DFT results

compound & symmetry & case & functional & isomer shift against Ir metal (Ir) [mm/s] \\
\hline
Sc$_3$IrO & Cmcm & 193Ir Mössbauer spectrum & DFT-r2SCAN & 2.14 \\